Simulation summary

1. H interstitial at the coincidence-site interface between Si-terminated CoSi2(111) and Ta-terminated WC-type TaN(0001), solute at its lowest-energy site, one per 0.86 nm², with TaN strained -2.2% and -2.2% to fit a 7:12 surface-cell match at 10.9° rotation: r2SCAN (remark: an idealized interface, with no sites tried inside the TaN) distance from the H solute to the nearest Ta atom 1.90 Å, distance from the H solute to the nearest N atom 2.44 Å, distance from the H solute to the nearest Co atom 2.46 Å, distance from the H solute to the nearest Si atom 2.52 Å, Bader charge of solute H -0.51 e, Voronoi volume V_V of solute H 10.0 Å^3